Calculated properties

## orthorhombic Rh₂Cr (Pnma)
DFT-PBEsol results
formation enthalpy: -0.13 eV atom⁻¹

## orthorhombic Al₄CuAgPtNi (Pmm2)
SevenNet-l3i5 (machine-learned potential) results
formation enthalpy: -0.39 eV atom⁻¹

## monoclinic AgLa₄O₇ (C2/m)
BEEF-vdW results
remark: doubtful: it includes the strain energy of another functional's geometry
formation enthalpy: -2.96 eV atom⁻¹

## tetragonal SnMgCs₂Se₄ (I4̄2m)
DFT-HSE06 results
formation enthalpy: -1.10 eV atom⁻¹

## orthorhombic In₂AuNi₂Pd (Cmmm)
vdW-DF-C09 results
remark: doubtful: it includes the strain energy of another functional's geometry
formation enthalpy: -0.03 eV atom⁻¹

## tetragonal Cr₂NbZrGe₂ (P4mm)
DFT (LDA) results
remark: doubtful: it includes the strain energy of another functional's geometry
formation enthalpy: -0.37 eV atom⁻¹

## tetragonal GaMnSc₂ (P4/mmm)
DFT-r2SCAN results
formation enthalpy: -0.40 eV atom⁻¹

## CsRb2ReO4 (P-421m)
DFT-PBEsol results
formation enthalpy: -1.69 eV atom⁻¹

## orthorhombic La₄GeZrO₁₀ (Amm2)
DFT-r2SCAN results
formation enthalpy: -3.31 eV atom⁻¹

## rhombohedral Al₃In₄N₂As₅ (R3m)
DFT-r2SCAN results
formation enthalpy: -0.27 eV atom⁻¹

## tetragonal CuNaPS₄ (I4̄)
PET-OMat-S (machine-learned potential) results
formation enthalpy: -0.43 eV atom⁻¹

## tetragonal Al₂In₃B₂N₇ (I4mm)
PET-MAD-S 1.6 (machine-learned potential) results
formation enthalpy: -0.11 eV atom⁻¹

## hexagonal Sn₂InAg₉ (P6̄m2)
DFT-r2SCAN results
formation enthalpy: 0.09 eV atom⁻¹

## orthorhombic PdPt₂Fe₈Mn (Amm2)
DFT-PBEsol results
remark: not the ground state
formation enthalpy: 0.03 eV atom⁻¹

## CaAlBr6 (Fm-3m)
DFT-PBEsol results
formation enthalpy: -1.26 eV atom⁻¹

## monoclinic BaSiAs₂O₈ (C2/m)
SevenNet-0 (machine-learned potential) results
formation enthalpy: -1.98 eV atom⁻¹

## monoclinic AuAg₂K₃As₂ (P2/c)
vdW-DF2 results
remark: doubtful: it includes the strain energy of another functional's geometry
formation enthalpy: -0.48 eV atom⁻¹

## tetragonal Al₄CuIr₃ (I4/mmm), I4/mmm ordering, 42% unlike pairs
DFT-r2SCAN results
formation enthalpy: -0.86 eV atom⁻¹

## monoclinic Mg₄YLaCa₂Si₄ (C2/m)
r2SCAN+SOC results
remark: doubtful: it includes the strain energy of another functional's geometry
formation enthalpy: -0.45 eV atom⁻¹

## monoclinic C₃Cl₃N₃ (C2/c)
SevenNet-0+D3(BJ) (machine-learned potential) results
formation enthalpy: -0.12 eV atom⁻¹

## tetragonal Bi₂Ba₅OSe (P4/mmm)
MS-B86bl results
formation enthalpy: -1.58 eV atom⁻¹

## hexagonal AgGdO₂ (P6₃/mmc)
DFT-PBEsol results
formation enthalpy: -2.27 eV atom⁻¹

## rhombohedral Mo₂Se₃Te (R3m)
r2SCAN+rVV10 results
formation enthalpy: -0.62 eV atom⁻¹

## monoclinic B₂Al₃AsSb₄ (Cm)
DFT-r2SCAN results
formation enthalpy: 0.09 eV atom⁻¹